DFT results

Within DFT (r2SCAN), an isolated sheet of Mo3S4Se2 (remark: doubtful) is found to have an E_vac − E_VBM of 6.18 eV.